DFT results

According to HSE06 hybrid DFT, an O vacancy with added H near the interface of amorphous HfO2 on amorphous SiO2 (1.2 Å into the amorphous HfO2 from interface 1) (remark: one site in one model; the passivant doesn't stay bonded at the defect; this method missed its lab check) has an isotropic Hf-177 hyperfine coupling of the atom with the most spin (charge state +2) of 257.1 MHz.